C6H11N7O4 (P-1) / r²SCAN+rVV10 shifted to the HSE06 gap / long-wavelength refractive index 1.75 / electronic contribution to the dielectric constant 3.06 / refractive index at 589 nm 1.79 / birefringence Δn at long wavelengths 0.389 / birefringence Δn at 589 nm 0.439 / Abbe number (νd) 23
Sb2S6O21 (P-1) / r²SCAN+rVV10 shifted to the HSE06 gap / long-wavelength refractive index 1.75 / electronic contribution to the dielectric constant 3.05 / refractive index at 589 nm 1.77 / birefringence Δn at long wavelengths 0.031 / birefringence Δn at 589 nm 0.035 / Abbe number (νd) 44
At2 Cd1 O2 Pb2 (C2/m) / r²SCAN+rVV10 shifted to the HSE06 gap / long-wavelength refractive index 2.56 / electronic contribution to the dielectric constant 6.54 / refractive index at 589 nm 2.77 / birefringence Δn at long wavelengths 0.191 / birefringence Δn at 589 nm 0.273 / direct absorption onset at α = 1 μm⁻¹ 2.90 eV
Na4 S5 Si2 (P-1) / r²SCAN shifted to the HSE06 gap / long-wavelength refractive index 2.06 / electronic contribution to the dielectric constant 4.25 / refractive index at 589 nm 2.14 / birefringence Δn at long wavelengths 0.116 / birefringence Δn at 589 nm 0.132 / Abbe number (νd) 20
gallium vanadium chloride Ga2VCl8 (C2/c) / r²SCAN+U+rVV10 shifted to the HSE06 gap / long-wavelength refractive index 1.78 / electronic contribution to the dielectric constant 3.15 / refractive index at 589 nm 1.81 / birefringence Δn at long wavelengths 0.045 / birefringence Δn at 589 nm 0.051 / Abbe number (νd) 37
strontium zinc neptunium oxide SrZnNpO5 (C2/c) / r²SCAN shifted to the HSE06 gap / long-wavelength refractive index 1.99 / electronic contribution to the dielectric constant 3.98 / refractive index at 589 nm 2.05 / birefringence Δn at long wavelengths 0.076 / birefringence Δn at 589 nm 0.075 / Abbe number (νd) 24
C6H10N4 (P21/c) / r²SCAN+rVV10 shifted to the HSE06 gap / long-wavelength refractive index 1.87 / electronic contribution to the dielectric constant 3.50 / refractive index at 589 nm 1.93 / birefringence Δn at long wavelengths 0.367 / birefringence Δn at 589 nm 0.433 / Abbe number (νd) 18
C8H20AuClN4O2 (C2/c) / r²SCAN+rVV10 shifted to the HSE06 gap / long-wavelength refractive index 1.70 / electronic contribution to the dielectric constant 2.90 / refractive index at 589 nm 1.73 / birefringence Δn at long wavelengths 0.109 / birefringence Δn at 589 nm 0.120 / Abbe number (νd) 36
ordered KBr0.75Cl0.25 (Pm-3m) / r²SCAN+rVV10 shifted to the HSE06 gap / long-wavelength refractive index 1.59 / electronic contribution to the dielectric constant 2.54 / refractive index at 589 nm 1.62 / Abbe number (νd) 41 / direct absorption onset at α = 1 μm⁻¹ 5.86 eV / calculated offset of the absorption onset above the band gap 0.01 eV
K3BiSc2Se6 (C2/m) / r²SCAN shifted to the HSE06 gap + spin-orbit coupling / long-wavelength refractive index 2.56 / electronic contribution to the dielectric constant 6.57 / refractive index at 589 nm 2.84 / birefringence Δn at long wavelengths 0.261 / birefringence Δn at 589 nm 0.407 / Abbe number (νd) 5.5
sodium indium chromium bromide Na3In3CrBr8 (C2/m) / r²SCAN+U+rVV10 shifted to the HSE06 gap / long-wavelength refractive index 1.91 / electronic contribution to the dielectric constant 3.66 / refractive index at 589 nm 1.97 / birefringence Δn at long wavelengths 0.087 / birefringence Δn at 589 nm 0.091 / Abbe number (νd) 19
C2 Ce2 N4 O1 (C2/c) / r²SCAN shifted to the HSE06 gap / long-wavelength refractive index 1.98 / electronic contribution to the dielectric constant 3.93 / refractive index at 589 nm 2.02 / birefringence Δn at long wavelengths 0.283 / birefringence Δn at 589 nm 0.296 / Abbe number (νd) 38
ordered Li3As0.5P0.5 (P-6m2) / r²SCAN shifted to the HSE06 gap / long-wavelength refractive index 2.53 / electronic contribution to the dielectric constant 6.41 / refractive index at 589 nm 2.81 / birefringence Δn at long wavelengths 0.045 / birefringence Δn at 589 nm 0.094 / direct absorption onset at α = 1 μm⁻¹ 2.76 eV
K7(P6O18)(NO3)·H2O (P1) / r²SCAN shifted to the HSE06 gap / long-wavelength refractive index 1.51 / electronic contribution to the dielectric constant 2.29 / refractive index at 589 nm 1.52 / birefringence Δn at long wavelengths 0.053 / birefringence Δn at 589 nm 0.056 / Abbe number (νd) 77
bismuth copper oxide Bi3CuO6 (P2/m) / r²SCAN shifted to the HSE06 gap / long-wavelength refractive index 2.67 / electronic contribution to the dielectric constant 7.11 / refractive index at 589 nm 2.46 / birefringence Δn at long wavelengths 0.309 / birefringence Δn at 589 nm 0.877 / direct absorption onset at α = 1 μm⁻¹ 1.59 eV
Rb4DyHo3Se8 (R-3m) / r²SCAN+rVV10 shifted to the HSE06 gap / long-wavelength refractive index 2.27 / electronic contribution to the dielectric constant 5.16 / refractive index at 589 nm 2.41 / birefringence Δn at long wavelengths 0.104 / birefringence Δn at 589 nm 0.144 / direct absorption onset at α = 1 μm⁻¹ 3.49 eV
ilmenite-type ZnGeO3 (R-3) / r²SCAN shifted to the HSE06 gap / long-wavelength refractive index 1.92 / electronic contribution to the dielectric constant 3.67 / refractive index at 589 nm 1.94 / birefringence Δn at long wavelengths 0.023 / birefringence Δn at 589 nm 0.023 / Abbe number (νd) 48
calcium indium telluride CaIn2Te4 (I4/m) / r²SCAN+rVV10 shifted to the HSE06 gap / long-wavelength refractive index 2.79 / electronic contribution to the dielectric constant 7.76 / refractive index at 589 nm 3.22 / birefringence Δn at long wavelengths 0.270 / birefringence Δn at 589 nm 0.385 / direct absorption onset at α = 1 μm⁻¹ 2.58 eV
C18H5F5 (P-1) / r²SCAN+rVV10 shifted to the HSE06 gap / long-wavelength refractive index 2.17 / electronic contribution to the dielectric constant 4.70 / refractive index at 589 nm 2.53 / birefringence Δn at long wavelengths 1.484 / birefringence Δn at 589 nm 2.154 / direct absorption onset at α = 1 μm⁻¹ 2.89 eV
barium silver tungsten oxide Ba2AgWO6 (C2/m) / r²SCAN shifted to the HSE06 gap / long-wavelength refractive index 2.78 / electronic contribution to the dielectric constant 7.74 / refractive index at 589 nm 3.35 / birefringence Δn at long wavelengths 0.948 / birefringence Δn at 589 nm 1.982 / direct absorption onset at α = 1 μm⁻¹ 1.92 eV
cerium yttrium bromide CeYBr6 (C2/m) / r²SCAN+rVV10 shifted to the HSE06 gap / long-wavelength refractive index 1.74 / electronic contribution to the dielectric constant 3.03 / refractive index at 589 nm 1.76 / birefringence Δn at long wavelengths 0.045 / birefringence Δn at 589 nm 0.048 / Abbe number (νd) 49
rubidium palladium hydride RbPd2H (Fd-3m) / r²SCAN shifted to the HSE06 gap / long-wavelength refractive index 3.06 / electronic contribution to the dielectric constant 9.38 / refractive index at 589 nm 4.53 / direct absorption onset at α = 1 μm⁻¹ 1.61 eV / calculated offset of the absorption onset above the band gap 0.40 eV / direct absorption onset at α = 10 μm⁻¹ 2.17 eV
Cl2 S1 Sn2 (P21/m) / r²SCAN+rVV10 shifted to the HSE06 gap / long-wavelength refractive index 2.44 / electronic contribution to the dielectric constant 5.95 / refractive index at 589 nm 2.65 / birefringence Δn at long wavelengths 0.140 / birefringence Δn at 589 nm 0.164 / direct absorption onset at α = 1 μm⁻¹ 2.55 eV
Li1 Mn2 O10 P3 (P21/m) / r²SCAN+U shifted to the HSE06 gap / long-wavelength refractive index 1.65 / electronic contribution to the dielectric constant 2.72 / refractive index at 589 nm 1.66 / birefringence Δn at long wavelengths 0.020 / birefringence Δn at 589 nm 0.021 / Abbe number (νd) 71
cesium europium chloride Cs3Eu2Cl9 (P-3m1) / r²SCAN+rVV10 shifted to the HSE06 gap / long-wavelength refractive index 1.74 / electronic contribution to the dielectric constant 3.02 / refractive index at 589 nm 1.84 / birefringence Δn at long wavelengths 0.002 / birefringence Δn at 589 nm 0.004 / direct absorption onset at α = 1 μm⁻¹ 2.32 eV
Cs2Ce2CdS6 (C2/m) / r²SCAN+rVV10 shifted to the HSE06 gap / long-wavelength refractive index 2.29 / electronic contribution to the dielectric constant 5.27 / refractive index at 589 nm 2.59 / birefringence Δn at long wavelengths 0.235 / birefringence Δn at 589 nm 0.440 / direct absorption onset at α = 1 μm⁻¹ 2.41 eV
calcium beryllium niobium nitride CaBeNbN3 (P21/m) / r²SCAN shifted to the HSE06 gap / long-wavelength refractive index 2.78 / electronic contribution to the dielectric constant 7.70 / refractive index at 589 nm 3.23 / birefringence Δn at long wavelengths 0.518 / birefringence Δn at 589 nm 1.014 / direct absorption onset at α = 1 μm⁻¹ 2.01 eV
Li5VCl8 (Cmmm) / r²SCAN+U shifted to the HSE06 gap / long-wavelength refractive index 1.75 / electronic contribution to the dielectric constant 3.06 / refractive index at 589 nm 1.78 / birefringence Δn at long wavelengths 0.058 / birefringence Δn at 589 nm 0.072 / Abbe number (νd) 32
C12H13NO3 (P21) / r²SCAN+rVV10 shifted to the HSE06 gap / long-wavelength refractive index 1.72 / electronic contribution to the dielectric constant 2.95 / refractive index at 589 nm 1.75 / birefringence Δn at long wavelengths 0.236 / birefringence Δn at 589 nm 0.267 / Abbe number (νd) 27
potassium bismuth zirconium sulfide K3Bi3ZrS8 (R-3m) / r²SCAN+rVV10 shifted to the HSE06 gap / long-wavelength refractive index 2.66 / electronic contribution to the dielectric constant 7.06 / refractive index at 589 nm 2.98 / birefringence Δn at long wavelengths 0.380 / birefringence Δn at 589 nm 0.616 / direct absorption onset at α = 1 μm⁻¹ 2.83 eV
LiNb3Cl8 (Cmce) / r²SCAN shifted to the HSE06 gap / long-wavelength refractive index 2.53 / electronic contribution to the dielectric constant 6.42 / refractive index at 589 nm 1.99 / birefringence Δn at long wavelengths 0.012 / birefringence Δn at 589 nm 0.064 / direct absorption onset at α = 1 μm⁻¹ 1.37 eV
F6 In1 Sb1 V1 (P3) / r²SCAN+U+rVV10 shifted to the HSE06 gap / long-wavelength refractive index 1.80 / electronic contribution to the dielectric constant 3.24 / refractive index at 589 nm 1.86 / birefringence Δn at long wavelengths 0.076 / birefringence Δn at 589 nm 0.096 / Abbe number (νd) 15